{"compound": "WMoSe4", "space_group": "P-6m2", "system": "P-6m2 order with 50% unlike pairs", "method": "HSE06+D3", "energy relative to the P-6m2 order with 0% unlike pairs [meV/atom]": -1.889}